Simulation summary

| formula | space group | case | method | remark | result |
|---|---|---|---|---|---|
| VSnS4 | P-3m1 | +1% uniaxial strain along [1-100] | PBE+D3(BJ) | - | density of states within about 0.2 eV of the Fermi energy 0.315 states/eV per atom; spin polarisation in the vicinity of the Fermi level 89.56 %; maximum local spin moment 1.124 μ_B; strain energy per atom 0.747 meV/atom; longitudinal stress in uniaxial tension (+) or compression (−) 1.149 GPa |
| IrSb3 | Im-3 | -0.8% uniaxial strain along [111] | PBE0@PBE | doubtful: the smearing may have much effect on the result | calculated energy band gap 1.14 eV |